Task: estimate the r²SCAN+rVV10 result for monoclinic Rh2InTe in P2_1/c, No. 14.
Answer: incompressibility 131 GPa